First-principles data

compound & symmetry & system & functional & remark & result \\
\hline
lithium europium platinum phosphide (LiEuPt$_{2}$P$_{2}$) & P$\bar{3}$m1, #164 & - & r2SCAN & - & volume 16.9 Å³ per atom \\
strontium copper sulfide (Sr$_{7}$Cu$_{4}$S$_{4}$) & P$\bar{3}$m1, #164 & - & PBE & - & net magnetic moment 0.00 μB per atom \\
Ce-doped {Y$_{12}$}[Sc$_{6}$Al$_{2}$](Al$_{12}$)O$_{48}$ & - & - & VASP (PBE) & - & lattice constant of the host 12.346 Å; emission energy 2.461 eV; vibrational width at 300 K 233 meV \\
TaON & Pnma & - & r2SCAN & - & shear modulus 85 GPa; Young's modulus 233 GPa \\
nickel selenide (NiSe$_{2}$) & Pnnm, #58 & - & r2SCAN+rVV10 & the magnetic order is undecided & largest atomic moment 0.49 μB; magnetisation 0.09 T; size of the spin polarisation at Fermi level 16 %; lead of parallel spins over the best other order 1.7 meV per magnetic atom \\
potassium palladium phosphide (K$_{2}$PdP$_{2}$) & I4$_{1}$/amd, #141 & - & r2SCAN+rVV10 & - & net magnetic moment 0.00 μB per atom \\
H$_{3}$CO-Si-Si(O)-SH dimer configuration at ε = +1% & - & - & Quantum ESPRESSO (PBE, equivalent core) & - & Si 2p shift of the left atom 0.75 eV \\
sodium scandium bromide (Na$_{3}$ScBr$_{6}$) & C2, #5 & - & HSE06 & - & calculated least direct gap 4.72 eV \\
Hf$_{2}$VIr$_{3}$ intermetallic & R$\bar{3}$m, #166 & - & r2SCAN & - & net magnetic moment 0.00 μB per atom \\
H-form Ge-GaPO$_{4}$ (ATO) & - & - & our DFT code (PBE-D4) & - & binding of NH3 126 kJ/mol; binding of H2O 73.0 kJ/mol; binding of PH3 55.0 kJ/mol; largest sphere that passes 3.9 Å \\
Pd(111) (ε = −0.3%, T = 180 °C) & - & - & RPBE harmonic vibrations & - & M-CO stretch of atop CO 446 cm⁻¹ \\
CsZr2Te3 & P-6m2 & - & r2SCAN & - & volume 31.4 Å³ per atom \\
WS2, doped with 10^20.55 cm⁻³ Ta, grown at 1100 °C with anion share 0.3 & - & - & HSE06 defect energies with mass action & - & log10 of the holes per cm³ 20.55; supersaturation -0.146 eV \\
Mo$_{2}$BC & Cmcm, #63 & - & r2SCAN & - & net magnetic moment 0.00 μB per atom \\
Na$_{2}$Al$_{2}$Si$_{3}$O$_{10}$ & P$\bar{1}$, #2 & - & HSE06 & - & calculated least direct gap 6.79 eV \\
C-face 3C-SiC(111) terminated with 2/3 ML CN and 1/3 ML As & - & - & PBEsol & - & grafting energy 0.257 eV per site \\
barium copper mercury oxide (Ba$_{2}$CuHgO$_{5}$) & P4/mmm, #123 & - & r2SCAN & - & density 7.44 g/cm³; cohesive energy 4.05 eV/atom; states at Fermi level 0.44 per eV per atom \\
gadolinium cobalt phosphide (Gd$_{2}$Co$_{3}$P$_{4}$) & P$\bar{4}$m2, #115 & (001) slab & RPBE & - & adsorption energy of CH3 by RPBE 0.44 eV; adsorption energy of C by RPBE 2.52 eV; adsorption energy of C less that of CH3 by RPBE 2.08 eV \\
HF/TFA (150 °C, 15000 Pa) & - & - & PySCF (B3LYP, small basis) & the pressure is the additive's, beside 1,000 Pa of HF & helper's saddle energy on nitride -0.44 eV; helper's share of the nitride's rate 1; helper's saddle energy on oxide 0.11 eV; log10 of the nitride's etch rate in nm/min -0.10; log10 of the selectivity for nitride 5.85 \\
SrBe2N2 & I4/mcm & - & r2SCAN & - & density 3.75 g/cm³; energy above competing phases -122 meV/atom; cohesive energy 5.02 eV/atom \\
Tl$_{5}$TeI$_{3}$ & P1, #1 & - & HSE06 & - & calculated least direct gap 1.94 eV \\
ZnSe with P impurities at 10^16.89 cm⁻³, grown at 1000 °C under conditions corresponding to 0.31 on a scale from anion-poor (0) to anion-rich (1) & - & - & VASP (PBEsol) & - & log10 of the holes per cm³ 16.78; acceptor level 0.107 eV; log10 of the solubility per cm³ 19.36; supersaturation -0.889 eV \\
Os3Ag/Os(0001) at −1% strain, 265 °C, 1000 Pa & - & - & RPBE & - & lowest exchange energy with the second layer 2.20 eV; barrier of O + H 1.76 eV; barrier of OH + H 0.91 eV \\
AlN:Mg (1% GaN, [Mg] = 10^15.8 cm⁻³, growth temperature 1250 °C, anion share 0.9) & - & - & VASP (PBEsol with hybrid band edges) & - & acceptor level 1.21 eV \\